First-principles data

- BaCa5Si2O2 (Imm2, #44): HSE06 calculated VBM–CBM gap 0.52 eV
- stannite Cu2MgSnS4: PBEsol average volume per atom 20.2 A^3/atom
- LaRu2GeP (I4mm, #107), at the lattice parameters of SrRu2GeP: SCAN density of states N(E) averaged over approximately EF ± 0.2 eV 0.432 states/eV per atom
- HgMoO4 (C2/c, #15), +0.8% axial strain in the [100] direction: HSE06+BSE binding energy Eb of the lowest-energy direct exciton 0.592 eV, refractive index n at 589 nm with electron-hole interaction 2.399
- Cu3Sn (I4/mmm, #139), at the lattice parameters of Cu3Ge: PBEsol basal-plane ρλ 8.619 10⁻¹⁶ Ω m²
- GaB3As3Sb (Cm, #8): PBEsol wavenumber of the lowest-lying optical phonon at the Brillouin zone centre (negative if imaginary) 50.37 cm⁻¹
- ScCd3AlO6 (R3m, #160), at 16 GPa: HSE06 (remark: without LO-TO splitting) highest phonon wavenumber at q = 0 (without LO–TO splitting) 798 cm⁻¹
- HfSSe (P3m1, #156), -2.4% (0001) biaxial strain: PET-OMat-S+D3(BJ) (machine-learned potential) strain energy per atom 12.36 meV/atom, average of the two in-plane principal stresses (tension taken as positive) -3.719 GPa